Compound; Space group; System; Functional; Volume [Å³/atom]
rhombohedral Al3AsInSb3; R3m; -; rev-vdW-DF2; 29.9
Zr2MgIn; I4/mmm; -; r2SCAN; 21.8
rhombohedral BiNaO6Sc2; R3; -; PBEsol; 12.7
CuPSe; Pnma; -; AM05; 19.3
orthorhombic Mg3STe2; Imm2; -; LDA; 29.1
tetragonal AgAuGa2Se4; I-4; -; r²SCAN+rVV10; 24.3
orthorhombic Hf3Ru; Immm; -; HSE06; 19.6
tetragonal B2NP; P-4m2; 6 GPa; LDA; 8.2
rhombohedral Cu3Ni2P6Pd; R-3; -; AM05; 13.6
IrSi2; Pnnm; -; GAM; 14.8
Ca2Br7Cl; P1; -; PET-MAD-S 1.6 (machine-learned potential); 31.0
SrCd2F6; P-31m; -; PBEsol; 16.6